Simulation summary

When the gas-phase ion-pair formation e⁻ + HfCp(NH2) → HfCp⁺ + NH2⁻ + e⁻ is calculated with CCSD(T)//ωB97X-D3(BJ) (remark: not checked against measurements; a ground state's spin is unsure), the thermochemical threshold energy at 0 K is 9.82 eV.

We ran PBE0-D3(BJ)//ωB97X-D3(BJ) on the gas-phase dissociative ionization e⁻ + LaEtCl2 → LaCl2 + C2H5⁺ + 2 e⁻ (remark: not checked against measurements) and found that its thermochemical threshold energy at 0 K is 10.80 eV.

When the gas-phase ion-pair formation e⁻ + Hf(NMe2)(OH)3 → Hf(OH)3⁺ + NMe2⁻ + e⁻ is calculated with B2GP-PLYP-D3(BJ)//ωB97X-D3(BJ) (remark: not checked against measurements), the thermochemical threshold energy at 0 K is 9.98 eV.

When dissociative electron attachment to gas-phase AlH3(PH3) producing AlH3⁻ and PH3 is calculated with r²SCAN-D4//ωB97X-D3(BJ) (remark: not checked against measurements), the thermochemical threshold energy at 0 K is 0.09 eV.

We ran ωB97M-V//ωB97X-D3(BJ) on the process GeH2I2(g) + e⁻ → GeHI2(g) + H⁺(g) + 2e⁻ (remark: not checked against measurements) and found that its thermochemical threshold energy at 0 K is 16.66 eV.

We ran CCSD(T)//ωB97X-D3(BJ) on the gas-phase ion-pair formation e⁻ + SiMe(NMe2)2 → Si(NMe2)2⁺ + CH3⁻ + e⁻ (remark: not checked against measurements) and found that its thermochemical threshold energy at 0 K is 9.17 eV.

We ran ωB97M-V//ωB97X-D3(BJ) on the gas-phase dissociative electron attachment e⁻ + SnO(OH) → Sn(OH) + O⁻ (remark: not checked against measurements) and found that its thermochemical threshold energy at 0 K is 2.07 eV.

When the gas-phase dissociative ionization e⁻ + CH2=C=O → CO⁺ + CH2 + 2 e⁻ (parent molecule: ketene) is calculated with PBE0-D3(BJ)//ωB97X-D3(BJ), the thermochemical threshold energy at 0 K is 17.59 eV.

When the process FeI(CO)(g) + e⁻ → Fe(CO)(g) + I⁺(g) + 2e⁻ is calculated with r²SCAN-D4//ωB97X-D3(BJ) (remark: not checked against measurements; includes a large, rough spin-orbit shift; a ground state's spin is unsure), the thermochemical threshold energy at 0 K is 14.03 eV.

We ran r²SCAN-D4//ωB97X-D3(BJ) on the gas-phase dissociative electron attachment e⁻ + GeMe3Cl → GeMe3⁻ + Cl (remark: not checked against measurements) and found that its thermochemical threshold energy at 0 K is 3.31 eV.

When the gas-phase dissociative electron attachment e⁻ + hfac → CF3CCHC(O)CF3 + O⁻ (parent molecule: the neutral radical of the hexafluoroacetylacetonato ligand) is calculated with B2GP-PLYP-D3(BJ)//ωB97X-D3(BJ) (remark: not checked against measurements), the thermochemical threshold energy at 0 K is 3.83 eV.

We ran ωB97M-V//ωB97X-D3(BJ) on the gas-phase dissociative ionization e⁻ + AlF3 → AlF2 + F⁺ + 2 e⁻ (remark: not checked against measurements) and found that its thermochemical threshold energy at 0 K is 24.07 eV.